{"compound": "S substituting for Ni at the Σ3 (112)[1-10] symmetric tilt grain boundary in CsCl-type NiAl", "system": "1.24 solute atoms per nm²", "method": "DFT (r2SCAN)", "remark": "not checked against measurements", "segregation energy from the same sort of site in bulk NiAl (negative if bound) at the most stable site [eV]": -0.79}